Computed values

We ran r2SCAN+rVV10 on TiO2:Mg (rutile, 1 Mg_Ti + 1 V_O in 8 f.u.) (lowest-energy configuration found, (101) film coherently strained to RuO2, space group P1, ideal rutile axes) (remark: not checked against measurements; for one orientation of the dopants; the film keeps a shear from its dopants' order; undoped rutile TiO2 comes out much too soft; includes local shifts around the defects) and found that its formal-charge ionic polarization is 14.4 μC/cm².

We ran r2SCAN+rVV10 on a (111) superlattice of perovskite BaTiO3 and CaTiO3 (1 and 1 cation planes in turn, stress-free, space group R3, pseudocubic axes a ≤ b ≤ c) (remark: not checked against measurements; the cell is polar, so this may be a frozen ferroelectric's response) and found that its formal-charge ionic polarization is 30.5 μC/cm².

When perovskite SrZrO3 with 1 Sr substituting for Zr and 1 O vacancy per 8 formula units (lowest-energy configuration found, zero stress, space group P1, pseudocubic axes with a ≤ b ≤ c) is calculated with r2SCAN+rVV10 (remark: not checked against measurements; the cell is polar, so this may be a frozen ferroelectric's response; includes local shifts around the defects), the formal-charge ionic polarization is 11.9 μC/cm².